DFT results

MS-B86bl predicts that the neutral point defect Al_Mn in Mn₂Cr₃AlS₈ [R3̄m] (28-atom cell) has a net spin moment of the cell of 3.926 μB and a largest spin moment on one atom of 4.284 μB.
r2SCAN gives the neutral point defect V_Ru (13-fold site) in WRu₃Si₂ [P4/mmm] (24-atom cell) a mean outward shift of the defect site's first shell of neighbours of -0.022 Å and a largest shift of a host atom of 0.090 Å.
mBEEF predicts that the neutral point defect Mgᵢ in Mg₁₄GaSn [Amm2] (32-atom cell) has a density of states within about 0.4 eV of the Fermi level of 0.375 states/eV per atom.
LAK gives the neutral point defect P_Sb in InAlPSb [P3m1] (36-atom cell, from the pure elements) (remark: doubtful: it includes the strain energy of another functional's geometry) a formation energy of -1.26 eV.